DFT results

Within HSE06 on r²SCAN geometries, an O atom (bonded to 1 In, 1 Ga and 2 Zn; 3.09 Å from the defect) at an O vacancy holding two H (charge +2; as one H on metal and a hydroxyl; the missing O was bonded to 3 In; nearest metals In at 2.0 Å, In at 2.1 Å, In at 2.3 Å, Zn at 3.1 Å and In at 3.2 Å) in amorphous InGaZnO4 (remark: such values missed their lab check; a learned potential made the glass) is found to have a ¹⁷O quadrupole coupling C_Q (eQV_zz/h) of 2.34 MHz.

Mo(C6H6)2 on O-precovered Mo(110) (11.4 O/nm²) (1.75 nm² surface supercell) was studied in optB88-vdW//rev-vdW-DF2 (remark: the same calculation in rev-vdW-DF2 missed its lab check on clean surfaces; includes a transfer of charge that depends on the cell, and is probably overstated; the layer has a lower arrangement that the search missed; it binds differently on the clean surface), where its change in adsorbate binding energy from the clean surface (positive = weakened, negative = strengthened) equals -0.20 eV.

A C atom (in C4H11OSi; bonded to 2 H, O and C) of the adsorbed product of the step O-H* + SiMe3(OEt) → O-SiMe2(OEt)* + CH4 on silanol-terminated SiO2 (α-cristobalite, (101) face) with 4.9 single ≡Si–OH sites per nm² (surface concentration Γ = 0.61 nm⁻²) was studied in r²SCAN on r²SCAN+rVV10 geometries (remark: the product may have lower forms), where its ground-state Bader charge of C equals 0.50 e, its q_Bader(C) with the core hole (hole charge included) equals -0.58 e and its number of electrons gained by the adsorbate on core-hole formation from Bader analysis, which overestimates the charge transfer equals 0.08.

single Cd atom on free-standing monolayer 1H-MoSe2 with a single Mo vacancy was studied in r²SCAN+rVV10 (remark: not checked against measurements; the atom falls into the opening, which then holds it; a hop in from further out wasn't calculated; leaving the opening costs more), where its trans-sheet penetration energy barrier measured from the as-landed position equals 0.00 eV.

the reaction Ru(CH3)Cp(CO)2(g) + 16 O3(g) → Ru(s) + 6 CO2(g) + 2 CO(g) + 16 O2(g) + 4 H2O(g) was studied in rev-vdW-DF2 (remark: this method missed its lab check, putting depositions too far uphill), where its ZPE-uncorrected reaction energy (electronic energies only) equals -52.95 eV, its reaction free energy at 200 °C with each gas at 1 bar equals -60.27 eV, its reaction free energy at 300 °C with each gas at 1 bar equals -61.83 eV and its reaction free energy at 400 °C with each gas at 1 bar equals -63.36 eV.

Within r²SCAN + T-matrix and Boltzmann transport, a substitutional zirconium impurity at the indium site in c-In2O3 (1 × 10²⁰ cm⁻³ defects in the +1 charge state on C2 indium sites, excluding phonon scattering by free carriers) (remark: this method missed its lab check on dopants that give free carriers) is found to have an average phonon-defect relaxation rate 1/τ at 0.5 THz, mass mismatch only of 0.00066 ns⁻¹, an average phonon-defect relaxation rate 1/τ at 1 THz, mass mismatch only of 0.010 ns⁻¹, an average phonon-defect relaxation rate 1/τ at 1.5 THz, mass mismatch only of 0.055 ns⁻¹, an average phonon-defect relaxation rate 1/τ at 2 THz, mass mismatch only of 0.19 ns⁻¹, an average phonon-defect relaxation rate 1/τ at 3 THz, mass mismatch only of 1.3 ns⁻¹ and an average phonon-defect relaxation rate 1/τ at 4 THz, mass mismatch only of 5.0 ns⁻¹.

B on Si's site in HfSiO4 (space group I41/amd) (in its lowest form at each charge) was studied in HSE06 (remark: not checked against measurements), where its Ω_rel for q = -1 with E_F at the valence-band maximum equals -6.3 Å^3, its charge-state -1 relaxation volume, Fermi level pinned to the conduction band edge equals -10.3 Å^3, its ∂E^f/∂ε_biax, (001) plane, tensile ε > 0, q = -1, E_F = VBM equals 83 meV/% and its strain derivative of the defect formation energy under uniaxial tension along [100], charge state -1, Fermi level at the VBM equals 39 meV/%.

Within r²SCAN-D4//ωB97X-D3(BJ), gaseous BCl3(NH3) (name: amminetrichloroboron) (remark: not checked against measurements) is found to have a vertical ionization potential of 9.89 eV and an adiabatic IP of 9.77 eV.

Within LAK on r²SCAN geometries, a Zn atom (bonded to 4 O; 3.10 Å from the defect) at an O vacancy (charge +2; the missing O was bonded to 2 In and 1 Zn; nearest metals In at 2.3 Å, In at 2.4 Å, Zn at 2.8 Å, In at 2.8 Å and In at 3.1 Å) in non-crystalline In–Ga–Zn oxide with [In]:[Ga]:[Zn] = 2:1:2 (remark: such values missed their lab check; a learned potential made the glass) is found to have a ⁶⁷Zn NMR quadrupolar coupling parameter C_Q of 29.4 MHz.

the gas-phase dissociative ionization e⁻ + IrCp(thf) → Ir(thf)⁺ (rearranged) + Cp + 2 e⁻ (thf: tetrahydrofuran) was studied in B2GP-PLYP-D3(BJ)//ωB97X-D3(BJ) (remark: not checked against measurements; a ground state's spin is unsure), where its reaction threshold energy from thermochemistry at 0 K equals 8.83 eV.

HfCl4 adsorbed on a full inhibitor layer of butanethiol (bound by BuSH → C4H9S* + ½ H2; 6.1 per nm²), less one molecule per cell, on bare Cu(111) (1.48 nm² cell) was studied in r²SCAN+rVV10, where its shortest hafnium–hydrogen distance, from the molecule to an inhibitor equals 3.04 angstrom, its height of the precursor's Hf relative to the undisturbed layer's topmost non-H atom equals 1.5 angstrom and its net Bader charge on the adsorbed molecule equals 0.01 e.

H interstitial in amorphous In-Zn-O (In:Zn = 1:1) (N = 162 atoms, sample 1) was studied in HSE06 (relaxed in HSE06) + transition-state theory with r²SCAN prefactors (remark: a learned potential made the glass; the activation energy is too high, to judge by measurements), where its log10 of the defect diffusion coefficient in cm²/s for charge state +1 at 100 °C equals -16.8, its log10 of the defect diffusion coefficient in cm²/s for charge state +1 at 200 °C equals -13.7, its log10 of the defect diffusion coefficient in cm²/s for charge state +1 at 300 °C equals -11.6 and its log10 of the defect diffusion coefficient in cm²/s for charge state +1 at 400 °C equals -10.2.